{"compound": "Cs₂CaMn₂Te₄", "space_group": "C2/m", "system": "(010) in-plane biaxial strain of +1.6%", "method": "r²SCAN", "longest Te–X distance (X = first-shell neighbor) [Å]": 2.797, "lattice strain Δd/d0 of the (010) planes [%]": -0.859}
{"compound": "GaSb₃S₃Te₃", "space_group": "Pm", "system": "uniaxially strained by -0.5% along [010]", "method": "r²SCAN+D3(BJ)", "longest Te–X distance (X = first-shell neighbor) [Å]": 3.468, "average transverse strain [%]": 0.172}
{"compound": "VPtSe₃Te", "space_group": "Cm", "system": "(100) in-plane biaxial strain of +3%", "method": "r²SCAN+D3(BJ)", "longest Te–X distance (X = first-shell neighbor) [Å]": 2.798, "lattice strain Δd/d0 of the (100) planes [%]": -4.443}
{"compound": "Cu₃TaS₃Te", "space_group": "R3m", "system": "uniaxially strained by +2% along [11̄00]", "method": "HSE", "remark": "doubtful: two programs disagree under PBEsol", "longest Te–X distance (X = first-shell neighbor) [Å]": 2.668}
{"compound": "GeBi₂S₂Te₂", "space_group": "Imm2", "system": "external pressure of 6 GPa", "method": "r²SCAN", "longest Te–X distance (X = first-shell neighbor) [Å]": 3.194, "relative volume variation [%]": -12.12}
{"compound": "carbon ditelluride", "space_group": "Pbcn", "system": "(001) in-plane biaxial strain of -1.2%", "method": "HSE06+D3", "longest Te–X distance (X = first-shell neighbor) [Å]": 1.896}
{"compound": "AsTe₂", "space_group": "C2/m", "system": "uniaxially strained by -3% along [100]", "method": "rev-vdW-DF2", "longest Te–X distance (X = first-shell neighbor) [Å]": 2.956, "average transverse strain [%]": 1.470}
{"compound": "BiSbP₂Te₆", "space_group": "Cm", "system": "(100) in-plane biaxial strain of -3%", "method": "r²SCAN+D3(BJ)", "longest Te–X distance (X = first-shell neighbor) [Å]": 3.074, "lattice strain Δd/d0 of the (100) planes [%]": 2.308}
{"compound": "Cd₅Hg₂STe₆", "space_group": "Cm", "system": "(001) in-plane biaxial strain of -1.2%", "method": "HSE", "longest Te–X distance (X = first-shell neighbor) [Å]": 2.854, "lattice strain Δd/d0 of the (001) planes [%]": 1.423}
{"compound": "V₃Te₂Se₄", "space_group": "Cm", "system": "uniaxially strained by +2% along [010]", "method": "r²SCAN+D3(BJ)", "longest Te–X distance (X = first-shell neighbor) [Å]": 2.752, "average transverse strain [%]": -0.596}
{"compound": "AgTeS2", "space_group": "Pmn21", "method": "r²SCAN", "longest Te–X distance (X = first-shell neighbor) [Å]": 2.378}
{"compound": "tellurite (tellurium dioxide)", "system": "external pressure of 4 GPa", "method": "HSE06+D3", "longest Te–X distance (X = first-shell neighbor) [Å]": 2.118, "relative volume variation [%]": -9.959}